Computed values

Compound	Symmetry	Case	Method	Result	measured
antiperovskite CMgNi3	-	-	PBEsol	lattice constant a 3.774 Å	a = 3.812 Å (cubic anti-perovskite)
3C-elemental silver	-	(111) surface, thickness t = 7.2 Å	MEAM (force field)	specific surface energy 0.83 J/m²	Ag (Fm-3m): mean surface energy = 1.1 J/m² (at the melting point)
Cd3SSe2	Imm2	-	PBE	atomic volume 28.7 A^3/atom	-
AsCdPSn	R3m	(11-20) surface, thickness t = 8.5 Å	PBEsol	calculated minimum direct energy gap 0.514 eV	-